DFT results

amorphous InGaZnO4 with 6.9 OH per nm², surface O atom (bonded to Ga and In, and to Ti of the adsorbate; 0.4 Å below the adsorbate-free surface's top heavy atom) beside the adsorbed product of the step O-H* + Ti(NMe2)4 → O-Ti(NMe2)3* + HNMe2, coverage 0.86 per nm²
functional: r2SCAN ΔSCF on r2SCAN+rVV10 geometries
remark: its lab check passed, but had no case like this; one small patch, and a learned potential made the glass; the surface is metastable, as it has a lower form; the product may have lower forms
core-level O 1s binding energy (from the vacuum level of the adsorbate-free surface, calibrated to one measured line): 534.87 eV
core-level O 1s binding-energy shift (relative to the substrate's own line): 0.32 eV
initial-state part of the O 1s shift (relative to the substrate's own line): 0.23 eV
final-state (screening) part of the O 1s shift (relative to the substrate's own line): 0.09 eV